Computed values

amorphous InGaZnO4 of low density (5.24 g/cm³), 11 O atoms (those within 4 Å of the defect) at an O vacancy (charge +2; the missing O was bonded to 1 In and 2 Ga; nearest metals Ga at 1.9 Å, Ga at 2.2 Å, In at 2.7 Å, Ga at 3.2 Å and Zn at 3.5 Å) / r2SCAN (remark: not checked against measurements; a learned potential made the glass; without the cell's charged background, about 0.2 eV higher per unit of positive charge) / average initial-state O 1s core-level binding energy shift relative to the same atoms in the defect-free structure: 0.21 eV